First-principles data

When the Si(110)–WSi2 interface, with interfacial In is calculated with r2SCAN with HSE06 band edges (remark: this method failed its lab check), the electron barrier height is 0.57 eV and the hole barrier height is 0.55 eV.
We ran r2SCAN with HSE06 band edges on the InGaP2(001)–Pt3Sn interface (remark: this method failed its lab check) and found that its electron barrier height is 0.82 eV and its hole barrier height is 0.92 eV.
When Nb3Pt on 6H-SiC(0001) is calculated with r2SCAN with HSE06 band edges (remark: this method failed its lab check), the electron barrier height is 0.65 eV and the hole barrier height is 2.25 eV.
When R-3m Ti5Al2C3(0001) on Pmc21 InGaN2(100) [wurtzite (11-20)] is calculated with r2SCAN+rVV10 with HSE06 band edges (remark: this method failed a lab check: a barrier's change between two metals on one substrate), the electron barrier height is -0.29 eV and the hole barrier height is 1.89 eV.
When Ge in place of Si at the interface of TiN(111) on Si(111) (1.95×10¹⁴ per cm²) is calculated with r²SCAN (remark: an idealized interface; this method failed its lab check), the ΦBn is 0.12 eV and the Schottky barrier height for holes is 0.66 eV.
When the Pd(110) [Fm-3m]/AlGaAs2(100) [P-4m2] [zincblende (110)] interface is calculated with r2SCAN+rVV10 with HSE06 band edges (remark: this method failed a lab check: a barrier's change between two metals on one substrate), the electron barrier height is 0.96 eV and the hole barrier height is 0.79 eV.
When the Si(001)–CaSi interface, with interfacial Bi is calculated with r2SCAN with HSE06 band edges (remark: this method failed its lab check), the electron barrier height is 0.32 eV and the hole barrier height is 0.80 eV.
We ran r2SCAN with HSE06 band edges on LaCo5 on AlGaN2(0001) (remark: this method failed its lab check) and found that its electron barrier height is 1.57 eV and its hole barrier height is 2.61 eV.
When monolayer WSSe (Se side down) on NiSi2(110) is calculated with r2SCAN+rVV10 with HSE06 band edges (remark: this method failed a lab check: a barrier's change between two contacts, against spectra), the electron barrier height is 1.469 eV and the hole barrier height is 0.461 eV.
We ran r2SCAN+rVV10 with HSE06 band edges on the wolframite-structured InTaO4(010)–Cu(001) interface and found that its electron barrier height is 1.87 eV.
We ran r2SCAN with HSE06 band edges on RhIn on AlN(0001) (remark: this method failed its lab check) and found that its electron barrier height is 2.75 eV and its hole barrier height is 2.86 eV.
In the lab, Al on SiC (6H) shows a Schottky barrier for electrons of 0.25 eV (300 K, n-type, Si face, I-V) and a Schottky barrier for holes of 1.45 eV (p-type, C-V). We ran r2SCAN with HSE06 band edges on the 6H-SiC(000-1)–Al interface (remark: this method failed its lab check) and found that its electron barrier height is 1.95 eV and its hole barrier height is 0.96 eV.
We ran r2SCAN with HSE06 band edges on the GaAs(001)–TiSe interface (remark: this method failed its lab check) and found that its electron barrier height is 0.79 eV and its hole barrier height is 0.43 eV.
When CuPd(110) on Sc2O3(110) (bixbyite structure) is calculated with r2SCAN+rVV10 with HSE06 band edges, the electron barrier height is 2.59 eV.
When the GaN(0001)–Zr2Rh interface is calculated with r2SCAN with HSE06 band edges (remark: this method failed its lab check), the electron barrier height is 1.75 eV and the hole barrier height is 1.41 eV.
When Ag(111) on YOF(0001) (rhombohedral oxyfluoride structure) is calculated with r2SCAN+rVV10 with HSE06 band edges, the electron barrier height is 3.14 eV.
We ran r2SCAN with HSE06 band edges on the 6H-SiC(0001)–PdBi2 interface (remark: this method failed its lab check) and found that its electron barrier height is 1.26 eV and its hole barrier height is 1.65 eV.
When the InAlAs2(110)–Cd interface is calculated with r2SCAN with HSE06 band edges (remark: this method failed a lab check: a barrier's change between two contacts on one III–V crystal; this method failed a lab check: a barrier's change between two nitrides or other such compounds on Si or Ge), the electron barrier height is 0.74 eV and the hole barrier height is 0.62 eV.
When the AlGaN2(10-10)–Tb interface is calculated with r2SCAN with HSE06 band edges (remark: this method failed its lab check; 4f levels left out), the electron barrier height is 1.11 eV and the hole barrier height is 3.08 eV.
When Fm-3m TaN(100) on P-421m BaS3(001) is calculated with r2SCAN+rVV10 with HSE06 band edges (remark: this method failed a lab check: a barrier's change between two metals on one substrate), the electron barrier height is 1.11 eV and the hole barrier height is 1.34 eV.
We ran r2SCAN+rVV10 with HSE06 band edges on monolayer HfS2 on NbC(100) (remark: this method failed a lab check: a barrier's change between two contacts, against spectra) and found that its electron barrier height is 0.261 eV and its hole barrier height is 1.792 eV.
We ran r2SCAN+rVV10 with HSE06 band edges on the TaSi2(0001) [P6422]/Cu2ZnGeSe4(001) [I-42m] interface (remark: this method failed a lab check: a barrier's change between two metals on one substrate) and found that its electron barrier height is 0.34 eV and its hole barrier height is 0.46 eV.
When the F-terminated diamond(110)–MoSi2 interface is calculated with r2SCAN with HSE06 band edges (remark: this method failed its lab check), the electron barrier height is 1.46 eV and the hole barrier height is 3.84 eV.
We ran r2SCAN with HSE06 band edges on the Si(110)–VN interface (remark: this method failed its lab check) and found that its electron barrier height is 0.30 eV and its hole barrier height is 0.82 eV.